Simulation summary

Li8S3O in Pm-3m (+2.25% biaxial strain in the (001) plane, other dimensions held) was studied in DFT (PBEsol), where its direction-averaged hole mass m_h (harmonic mean) equals 0.768 m₀, its total energy per atom referenced to zero strain equals 4.757 meV atom⁻¹ and its ⟨σ_∥⟩ (tension positive) equals 2.521 GPa.

Within r2SCAN meta-GGA, In₄B₂As₃Sb₃ in C2 is found to have a density of 5.868 g/cm3, a mean distance to the closest neighbouring atom of 2.354 angstrom, a length of lattice vector a of 17.26 angstrom, a cell length b of 6.022 angstrom, a c lattice constant of 5.833 angstrom and a β angle of the conventional unit cell of 91.50 °.